At the r2SCAN+rVV10 level, the etch step (*Si)2(*SiCl)SiCl + HF(g) → (*Si)2(*SiCl)SiF + HCl(g) (HF replacing Cl) on Si(100)-(2×1), with one Cl on each dimer atom (1.18 nm² cell) shows a Si-F distance at the transition state (a bond that the reaction forms) of 1.89 Å, a Cl-H distance at the transition state (a bond that the reaction forms) of 1.46 Å, a F-H distance at the transition state (a bond that the reaction breaks) of 1.24 Å, a Si-Cl distance at the transition state (a bond that the reaction breaks) of 2.45 Å and a lower bound on the transition state's imaginary frequency of 572 cm-1.
At the r2SCAN+rVV10 level, the etch step (*O)3SiH + HF(g) + NH3(g) → (*O)3SiF + H2(g) + NH3(g) (HF replacing H, with NH3 as the proton's relay) on α-cristobalite SiO2(101) with 4.9 Si-H per nm² (1.63 nm² cell) (remark: the saddle covers only a later part of the step) shows a Si-F distance at the transition state (a bond that the reaction forms) of 1.64 Å, a N-H distance at the transition state (a bond that the reaction forms) of 1.02 Å, a H-H distance at the transition state (a bond that the reaction forms) of 1.20 Å, a F-H distance at the transition state (a bond that the reaction breaks) of 4.54 Å, a N-H distance at the transition state (a bond that the reaction breaks) of 1.13 Å and a Si-H distance at the transition state (a bond that the reaction breaks) of 1.60 Å.